baddeleyite-type HfO₂, Mg_Hf-Nb_Hf pair, charge 0, spin 1/2, about C1 symmetry, nucleus: Hf with 7 O at 2.03 to 2.23 Å, 2.17 Å from the atom with the most spin / DD-PBE0 on HSE06 geometries (remark: this charge is never the stable one; the isotropic part lacks core polarization) / A_iso(¹⁷⁷Hf) -18.6 MHz / ¹⁷⁷Hf anisotropic hyperfine parameter b (A∥ = a + 2b) -0.81 MHz
HfZrO4 (space group Pc), Al on Hf's site next to W on Hf's site, polar orthorhombic phase, Hf and Zr in alternate (001) planes, charge -2, spin 3/2, about C1 symmetry, nucleus: Hf with 7 O at 2.03 to 2.27 Å, 3.41 Å from the atom with the most spin / HSE06 (remark: hardly checked against measurements for such a metal; the isotropic part lacks core polarization) / A_iso(¹⁷⁷Hf) 5.17 MHz / ¹⁷⁷Hf anisotropic hyperfine parameter b (A∥ = a + 2b) 0.21 MHz